Task: estimate the r2SCAN meta-GGA result for Cl6 K1 Mg1 Sb1 (P312).
Answer: lattice constant a 6.728 Å, lattice constant c 6.821 Å, density 2.471 g/cm³ and mean distance to the nearest neighbour 2.604 Å

Task: estimate the HSE06 hybrid DFT result for Mg4 Ni1 Rh1 (Cmmm) (-1% biaxial strain parallel to (010)).
Answer: computed band gap 0.00 eV

Q: What does PET-OMAD-S+D3(BJ) (machine-learned potential) give for Ga1 In2 Se2 Te1 (P3m1) (-1.6% strain applied along the [11-20] axis)?
A: The volume is 27.2 Å³/atom.

Q: What does PBE0 give for Al3 In2 P5 (I-4m2) (external pressure of 2 GPa)?
A: The lowest optical phonon at the zone centre (negative if imaginary) is 61.27 cm⁻¹.

Task: estimate the r2SCAN meta-GGA result for Br3 Cl1 Cs1 O1 V1 (P1) (remark: doubtful).
Answer: mean electron mass 4.02 m_e

Task: estimate the GAM result for Ir1 Li1 S2 (P-3m1).
Answer: elastic Debye temperature 312.2 K

Q: What does HSE06 hybrid DFT give for S3 V2 (R-3c)?
A: The computed band gap is 0.00 eV.

Q: What does r2SCAN meta-GGA give for CuAg8 (I4/mmm) (remark: doubtful)?
A: The density of states within about 0.2 eV of the Fermi level is 0.245 states/eV per atom.